Computed values

PBE run on ZnScSi (#187), neutral B interstitial (B_i), 36-atom simulation cell, with respect to the elemental phases (remark: doubtful) finished: formation energy E_f = 1.41 eV
PBEsol run on AlGa5P2As4 (#6), Ge-for-As substitution (Ge_As) (site 2 of 4), doped with 25% germanium finished: length of lattice vector a = 6.852 Å, lattice parameter b = 3.924 Å, cell parameter along the c axis = 9.766 Å, average distance from the impurity site to the 4 nearest atoms = 2.444 Å, volume change per atom = 0.223 %
PBEsol run on GaLiAu (#216), Cu-for-Li substitution (Cu_Li), doped with 6.25% copper finished: length of lattice vector a = 6.012 Å, average distance from the impurity site to the 4 nearest atoms = 2.568 Å, volume change per atom = 0.132 %
PET-OMat-S (machine-learned potential) run on Al2Cu (P-3m1), (10-10) surface, 12.3 Å film finished: surface energy per unit area = 1.01 J m⁻²
r2SCAN run on Ti5NbHf2Si8 (#25), Na-for-Hf substitution (Na_Hf) (site 1 of 2), sublattice concentration 1/4 finished: energy of substitution = 2.20 eV
PBE run on Cr2SiO4 (Fdd2), Ge substituting for Si, 1 in 4 finished: total magnetic moment per cell = 0.000 μ_B, maximum spin magnetic moment on a single atom = 3.206 μ_B
LDA run on InBAlAs3 (#44), (100) slab, d_slab = 7.6 Å finished: work function = 4.76 eV
PET-OMAD-S (machine-learned potential) run on rock-salt lithium iodide, (110) slab, d_slab = 12.8 Å finished: surface energy per unit area = 0.21 J m⁻²
PBEsol run on ZnHg2Te3 (#44), (010) slab, d_slab = 20.6 Å finished: electron affinity χ = 4.63 eV
LDA run on zinc-blende cadmium(II) telluride, neutral Cd-on-Te antisite (Cd_Te), periodic cell with 32 atoms finished: average nearest-neighbor outward relaxation at the defect site = 0.002 Å, maximum host-atom displacement = 0.011 Å
HSE06@PBE run on Sr2MgB2O6 (C2/m), (100) surface, 12.0 Å film finished: electron affinity χ = 0.94 eV
PBEsol run on TaWTe4 (Pmn21) finished: cell volume per atom = 25.1 Å3/atom
SevenNet-0+D3(BJ) (machine-learned potential) run on SnHfO4 (#65), neutral O-site vacancy (V_O) (next to 2 Hf and 1 Sn), -0.75% biaxial strain in the (001) plane ({001} in the parent tetragonal cell), 24-atom supercell, referenced to the pure elements finished: formation energy E_f = 5.24 eV
PBE+D3 run on zinc-blende indium(III) antimonide, (110) slab, d_slab = 11.7 Å finished: electron affinity χ = 4.03 eV [lab value: electron affinity = 4.59 eV (single crystal, (110) face, photoelectric threshold minus gap)]
PBEsol run on ordered Sn0.25Si0.75 (#115), neutral Sn-on-Si antisite (Sn_Si) (next to 2 Si and 2 Sn), periodic cell with 32 atoms finished: average nearest-neighbor outward relaxation at the defect site = 0.168 Å, maximum host-atom displacement = 0.174 Å
PBE run on In2ScN3 (Cmc21), neutral In vacancy (site 1 of 2), 24-atom cell finished: total magnetic moment per cell = 3 μ_B, maximum spin magnetic moment on a single atom = 0.618 μ_B